crystal, space group, case, functional, remark, result
molybdenum phosphide (MoP), "P6̄m2, No. 187", "Bi diffusing by the vacancy mechanism, replacing molybdenum, with a molybdenum-site vacancy as its partner", optB86b-vdW on r²SCAN geometries, not checked against measurements; a structure wasn't relaxed in its final electronic state; a saddle isn't fully relaxed; an upper bound; activation energies built on it missed their lab check, "activation energy for migration within the (001) plane 3.97 eV; E_saddle,max (solute hops) − E_min (solute–vacancy pair) 1.36 eV"
corundum (Al₂O₃), -, "Ta interstitial migration, path: the lowest for long-range travel along one line, charge +2", r2SCAN, not checked against measurements, Em 2.74 eV